First-principles data

Q: What does r2SCAN meta-GGA give for LiGaSeS (Cm) (remark: doubtful: it includes the strain energy of another functional's geometry)?
A: The energy relative to the composition-weighted average of LiGaS2 and LiGaSe2 in their R3m forms is 5.498 meV/atom.